Calculations on a defect pair of Al replacing Zr and C replacing O in m-ZrO2 (charge +2, spin 1/2, on the O site with 3 Zr at a mean 2.09 Å, about C1 symmetry, nucleus: Zr with 6 O at 2.02 to 2.29 Å and 1 C at 2.63 Å, 2.63 Å from the atom with the most spin) with PBEsol on HSE06 geometries (remark: the isotropic part is numerically unsure by about 3 MHz; the isotropic part lacks core polarization) yield an isotropic ⁹¹Zr HFCC of 4.93 MHz.

Calculations on N replacing O in zircon-type ZrSiO4 (charge +3, spin 1, about C1 symmetry, nucleus: Zr with 8 O at 2.02 to 2.71 Å, 3.68 Å from the atom with the most spin) with HSE (remark: this charge is never the stable one; a lower, rearranged state exists; the isotropic part is numerically unsure by about 3 MHz; the isotropic part lacks core polarization) yield an isotropic ⁹¹Zr HFCC of -1.05 MHz.